Calculated properties

| Compound | Symmetry | Case | Method | Λ_median of heat-carrying phonons [nm] | Median phonon group velocity (heat-carrying modes) [km s⁻¹] | Median τ_ph (heat carriers) [ps] |
|---|---|---|---|---|---|---|
| RbSmO2 | R-3m, rhombohedral | temperature: 600 K | r2SCAN | 6.2 | 2.5 | 3.0 |